First-principles data

When zirconium phosphide (ZrP) (P6₃/mmc) (at the lattice parameters of NpP) is calculated with DFT-PBEsol (remark: without LO-TO splitting), the top zone-centre optical mode is 293 1/cm. We ran PET-OMat-S (machine-learned potential) on strontium lead oxide (SrPbO₃) (R3̄c) (remark: without LO-TO splitting) and found that its top zone-centre optical mode is 559 1/cm. We ran EAM (force field) on the Ag-Cu compound AgCu₃ (Pmmn) (remark: without LO-TO splitting) and found that its top zone-centre optical mode is 242 1/cm. We ran PET-OMat-S (machine-learned potential) on the Fe-Pt-Al compound Fe₃Pt₁₂Al (P4/mmm) (remark: not the ground state; without LO-TO splitting) and found that its top zone-centre optical mode is 225 1/cm.